Simulation summary

When dichlorine trioxide (space group P21) is calculated with r²SCAN+D4, the computed minimum direct band gap is 2.12 eV.